First-principles data

Within r²SCAN+rVV10//rev-vdW-DF2, Al(EtCp)Cl adsorbed on Al/Ru-terminated RuAl(110) (remark: the same calculation in rev-vdW-DF2 missed its lab check; an adsorbate's ring lies on the surface, and has nearly left its metal; some starts fell apart, so it may be short-lived; the slab's lower magnetic state isn't used) is found to have an E_form using solid Al and CH₄, HCl and H₂ gases as references of 3.51 eV. Within rev-vdW-DF2//r²SCAN+rVV10, the reaction Hf(dmae)3* + F* → Hf vacancy + HfF(dmae)3(g) (dmae = 2-dimethylaminoethoxide) at a top Hf atom (originally bonded to 6 F; already out on the surface, 6.3 Å from its lattice site) on fluorinated (1̄11) surface of monoclinic HfO₂ with 18.3 F atoms per nm² (restructured surface, 1.31 nm² supercell) (remark: not checked against measurements; crowded by its periodic images; the surface has many rebuilt forms, and lower ones may exist; the surface is metastable, as it has a lower form) is found to have an energy to desorb the etch product of 3.12 eV. An O atom (bonded to 1 In, 1 Ga and 1 Zn; 3.46 Å from the defect) at interstitial H (charge -1; as H on metal; nearest metals Ga at 1.5 Å, In at 2.3 Å, Ga at 3.4 Å, Ga at 3.7 Å and Zn at 3.8 Å) in amorphous phase of In-Ga-Zn-O with 3:2:1 cation stoichiometry was studied in r²SCAN (remark: not checked against measurements; a learned potential made the glass; usually not the lowest form at this charge; includes a lasting rearrangement of the glass; without the cell's charged background, about 0.2 eV higher per unit of positive charge; with the core hole its sign may differ), where its O 1s binding energy shift without final-state effects, relative to the O average in the defect-free film equals -0.31 eV and its change in the atom's initial-state O 1s binding energy on introducing the defect equals -0.20 eV. The removal of one surface atom as GeO(g) on Ge(111), with one H on each top Ge atom, after adsorbing 21.7 O per nm² (1.25 nm² cell) was studied in RPBE//r²SCAN+rVV10 (remark: not checked against measurements; a rebuilt layer, which a real surface needn't reach; an upper bound), where its energy required for removal at the least strongly held site found, any ligands being taken from the surface equals 3.00 eV. diffusion of the interstitial O along the (114)[1-10] symmetric tilt grain boundary in C11b MoSi2 was studied in PBEsol (remark: not checked against measurements), where its migration barrier along [11̄0] equals 1.59 eV, its migration barrier along [221̄] equals 1.84 eV, its minimum migration barrier over directions, relative to the bulk value equals 0.72 eV and its migration barrier in the easiest direction minus the bulk's, plus the segregation energy equals -1.76 eV. The reaction Si-O + HBr → Si-Br + H-O of one molecule with one Si-O bond in glassy La₂Si₂O₇ (single typical site: bond length 1.66 Å, Si under attack with 4 O neighbors, departing O with 2 Si neighbors and a bond angle of 118°) was studied in r²SCAN+rVV10 (remark: barely checked against measurements; a learned potential made the glass; other bonds change too; probably about 0.2 eV too low, to judge by coupled cluster on molecules; the search is unsure in glasses with a metal; the highest of 3 saddles; a higher saddle may lie on the way), where its energy of the transition state with respect to the separated reactants (free molecule and glass) equals 1.94 eV. Within HSE06 on r²SCAN geometries, an In atom (bonded to 5 O; 3.76 Å from the defect) at an O vacancy (charge +2; the missing O was bonded to 2 In and 1 Ga; nearest metals Ga at 2.1 Å, In at 2.2 Å, In at 2.3 Å, In at 3.2 Å and Zn at 3.3 Å) in amorphous phase of In-Ga-Zn-O with 3:1:1 cation stoichiometry (remark: such values missed their lab check, which had only other elements; a learned potential made the glass; includes a lasting rearrangement of the glass) is found to have a QCC C_Q for In-115 of -310 MHz. The Te_{O} defect in monoclinic zirconium oxide (charge +1, spin 1/2, on the O site with 3 Zr at a mean 2.09 Å, about C1 symmetry, nucleus: O with 4 Zr at 2.18 to 2.30 Å and 1 O at 2.51 Å, 2.88 Å from the atom with the most spin) was studied in HSE06 (remark: this charge is never the stable one; the sign means little, as η is near 1), where its nuclear quadrupole coupling constant of ¹⁷O equals -0.68 MHz and its electric field gradient asymmetry parameter equals 0.91. Within HSE06 ΔSCF on r²SCAN geometries, the Lu_{Hf}-Zr_{Hf} complex in monoclinic hafnium dioxide (charge -1, atom: Zr with 7 O at 2.00 to 2.28 Å, part of the defect) (remark: such values missed their lab check, which had only other elements) is found to have a Zr 3d XPS chemical shift vs. Zr on the Hf site (q = 0) of -0.32 eV. A complex of B substituting for Si and vanadium substituting for Si in 4H-silicon carbide (4H polytype, charge -1, spin 1/2, on the hexagonal site of Si and the quasi-cubic site of Si, about C1 symmetry, nucleus: Si with 4 C at 1.86 to 1.89 Å, 3.09 Å from the atom with the most spin) was studied in PBEsol on HSE06 geometries, where its site spin magnetisation (Voronoi-cell integration) equals 0.012 electrons. The band of the antisymmetric Si-C stretch of CH3 bonded to Si (mixed with the rock of CH3 bonded to Si; one mode per cell) at the reacting site after the step O-H* + SiMe3(NMe2) → O-SiMe3* + HNMe2 on α-cristobalite SiO₂(101) with 2.4 trimethylsilyl-capped oxygen atoms and 2.4 OH groups per nm² (in-plane cell area of 1.6 nm²) was studied in PBEsol (remark: not checked against measurements; one of several forms of this termination; the product may have lower forms; rough, from few k-points), where its absolute IR intensity A per cell (E ∥ surface, both directions summed) equals 10 km/mol. Within r²SCAN molecular dynamics, a recoiling As atom in InGaAs2 (CuAu-ordered zinc blende structure, bonded to 2 Ga and 2 In, 144-atom cell at 0 K, kicked about 3° off [1-1-1], 66° from pointing at a bonded neighbour, on a line that passes 2.3 Å from the As atom 3.7 Å ahead, one trajectory after a recoil of 10.9 eV) is found to have a potential energy relative to the perfect crystal at 675.67 fs of 7.65 eV.